Formula; Space group; System; Functional; Remark; Result; experiment
zincblende BP; -; -; DFT-PBEsol; -; harmonic average of the effective mass of holes over crystal directions 0.277 m0; -
wurtzite MgS; -; -; GLLB-SC; -; harmonic average of the effective mass of holes over crystal directions 0.789 m0; -
ordered ZnS0.5Te0.5; R3m; uniaxial [0001] strain of -1.5%; WC; doubtful: the gap is so narrow that the bands may be inverted; harmonic average of the effective mass of holes over crystal directions 0.192 m0; -
rocksalt CsF; Fm-3m; -; PBE+D3; -; harmonic average of the effective mass of holes over crystal directions 2.190 m0; -
ordered CaTe0.25S0.75; Pm-3m; -; DFT-PBEsol; -; "harmonic average of the effective mass of holes over crystal directions 0.385 m0; G_VRH 35.60 GPa; Young's modulus (Voigt–Reuss–Hill average) 87.46 GPa; largest normal-mode wavenumber at the simulation cell's Brillouin-zone center 276.3 1/cm; mixing energy relative to CaS and CaTe in the Fm-3m structure 96.36 meV atom⁻¹; Poisson's ratio (Voigt–Reuss–Hill average) 0.228"; -
Ca2AsCl; R-3m; -; WC; -; harmonic average of the effective mass of holes over crystal directions 0.566 m0; -
zincblende GaP; F-43m; biaxially strained by +0.8% in the (001) plane; AM05; -; "harmonic average of the effective mass of holes over crystal directions 0.206 m0; strain energy 1.007 meV atom⁻¹; average in-plane stress (tensile positive) 1.109 GPa"; unstrained GaP (cubic, F-43m): hole mass 0.6 m_e
Ca6AsP2I3; C2/m; -; DFT-PBEsol; -; "harmonic average of the effective mass of holes over crystal directions 0.612 m0; G_VRH 22.36 GPa; Young's modulus (Voigt–Reuss–Hill average) 55.50 GPa; largest normal-mode wavenumber at the simulation cell's Brillouin-zone center 272.0 1/cm; mixing energy relative to Ca2PI and Ca2AsI in the R-3m structure 0.491 meV atom⁻¹; Poisson's ratio (Voigt–Reuss–Hill average) 0.241"; -